Calculated properties

| compound | system | method | remark | activation energy from the adsorbed state [eV] | transition state energy with respect to the separated reactants [eV] | barrier for the reverse step, starting from the adsorbed products [eV] |
|---|---|---|---|---|---|---|
| hydroxylated α-cristobalite SiO2(101) with 4.9 single silanols per nm² | etch step (*O)2SiF2 + HF(g) + H2O(g) → (*O)SiF3 + *OH + H2O(g) (HF breaking the Si-O back bond, with H2O as the proton's relay; once the site has reacted with 1 HF), 1.63 nm² surface cell | RPBE//r2SCAN+rVV10 | r2SCAN+rVV10 missed its lab check on barriers; the saddle may be that of another motion | 1.27 | 0.57 | 0.92 |